Calculated properties

At the scalar-relativistic MP2 level, an isolated pair of neutral Y and Sb atoms (lowest electronic state found, relative to the separate atoms) (remark: not checked against measurements) shows an interaction energy (0.9 Å apart) of 373.2 eV, an interaction energy (1 Å apart) of 243.0 eV, an interaction energy (1.1 Å apart) of 163.3 eV, an interaction energy (1.2 Å apart) of 111.6 eV, an interaction energy (1.3 Å apart) of 76.73 eV and an interaction energy (1.4 Å apart) of 52.46 eV.

At the scalar-relativistic ωB97M-V level, a neutral In atom interacting with a neutral Ba atom in vacuum (lowest state found, E(AB) − E(A) − E(B)) (remark: not checked against measurements) shows an interaction energy (0.8 Å apart) of 758.2 eV, an interaction energy (0.9 Å apart) of 480.2 eV, an interaction energy (1 Å apart) of 306.2 eV, an interaction energy (1.1 Å apart) of 199.4 eV, an interaction energy (1.2 Å apart) of 133.5 eV and an interaction energy (1.3 Å apart) of 91.71 eV.

At the scalar-relativistic LDA level, a pair of neutral Ta atoms in vacuum (lowest state found, E(AB) − E(A) − E(B)) (remark: not checked against measurements; lacks spin-orbit coupling, which matters here) shows an interaction energy (1.8 Å apart) of -2.826 eV and an interaction energy (2 Å apart) of -5.666 eV.

At the scalar-relativistic Hartree-Fock level, a neutral Cr atom interacting with a neutral Ba atom in vacuum (lowest state found, E(AB) − E(A) − E(B)) (remark: not checked against measurements) shows an interaction energy (0.7 Å apart) of 656.6 eV, an interaction energy (0.8 Å apart) of 415.8 eV, an interaction energy (0.9 Å apart) of 268.4 eV, an interaction energy (1 Å apart) of 171.4 eV, an interaction energy (1.1 Å apart) of 113.6 eV and an interaction energy (1.2 Å apart) of 76.98 eV.

At the scalar-relativistic ωB97M-V level, a neutral Zr atom interacting with a neutral Ru atom in vacuum (lowest state found, E(AB) − E(A) − E(B)) (remark: not checked against measurements) shows an interaction energy (1.3 Å apart) of 33.46 eV, an interaction energy (1.4 Å apart) of 16.94 eV, an interaction energy (1.5 Å apart) of 6.907 eV, an interaction energy (1.6 Å apart) of 1.016 eV, an interaction energy (1.8 Å apart) of -3.928 eV and an interaction energy (2 Å apart) of -4.609 eV.

At the scalar-relativistic PBE0 level, a neutral Be atom interacting with a neutral Ru atom in vacuum (lowest state found, E(AB) − E(A) − E(B)) (remark: not checked against measurements) shows an interaction energy (1.5 Å apart) of 0.538 eV, an interaction energy (1.6 Å apart) of -0.641 eV and an interaction energy (1.8 Å apart) of -1.658 eV.

According to scalar-relativistic Hartree-Fock, an isolated pair of neutral V and Tl atoms (lowest electronic state found, relative to the separate atoms) (remark: not checked against measurements; lacks spin-orbit coupling, which matters here) has an interaction energy (1 Å apart) of 186.1 eV, an interaction energy (1.1 Å apart) of 124.3 eV, an interaction energy (1.2 Å apart) of 84.80 eV, an interaction energy (1.3 Å apart) of 58.05 eV, an interaction energy (1.4 Å apart) of 40.12 eV and an interaction energy (1.5 Å apart) of 27.95 eV.

At the scalar-relativistic CCSD(T) level, a neutral Sr atom interacting with a neutral Hf atom in vacuum (lowest state found, E(AB) − E(A) − E(B)) (remark: not checked against measurements) shows an interaction energy (1 Å apart) of 225.1 eV.

At the scalar-relativistic MP2 level, a neutral Nb atom interacting with a neutral Pd atom in vacuum (lowest state found, E(AB) − E(A) − E(B)) (remark: not checked against measurements; less sure, as one determinant describes the pair poorly) shows an interaction energy (0.6 Å apart) of 1555.1 eV, an interaction energy (1.1 Å apart) of 116.4 eV, an interaction energy (2 Å apart) of -1.736 eV and an interaction energy (2.2 Å apart) of -2.430 eV.

According to scalar-relativistic MP2, a neutral Si atom interacting with a neutral Tc atom in vacuum (lowest state found, E(AB) − E(A) − E(B)) (remark: not checked against measurements) has an interaction energy (0.2 Å apart) of 10936.7 eV, an interaction energy (0.25 Å apart) of 6697.7 eV, an interaction energy (0.3 Å apart) of 4382.8 eV, an interaction energy (0.35 Å apart) of 3039.9 eV, an interaction energy (0.4 Å apart) of 2186.8 eV and an interaction energy (0.45 Å apart) of 1570.0 eV.

At the scalar-relativistic MP2 level, a neutral Kr atom interacting with a neutral Nb atom in vacuum (lowest state found, E(AB) − E(A) − E(B)) (remark: not checked against measurements) shows an interaction energy (1.5 Å apart) of 27.23 eV, an interaction energy (1.6 Å apart) of 18.52 eV, an interaction energy (1.8 Å apart) of 8.454 eV, an interaction energy (2 Å apart) of 3.576 eV, an interaction energy (2.2 Å apart) of 1.371 eV and an interaction energy (2.4 Å apart) of 0.439 eV.

At the scalar-relativistic PBE0 level, a neutral Os atom interacting with a neutral Pb atom in vacuum (lowest state found, E(AB) − E(A) − E(B)) (remark: not checked against measurements; lacks spin-orbit coupling, which matters here) shows an interaction energy (1.2 Å apart) of 150.4 eV, an interaction energy (1.3 Å apart) of 97.89 eV, an interaction energy (1.4 Å apart) of 63.75 eV, an interaction energy (1.5 Å apart) of 41.48 eV, an interaction energy (1.6 Å apart) of 26.88 eV and an interaction energy (1.8 Å apart) of 9.598 eV.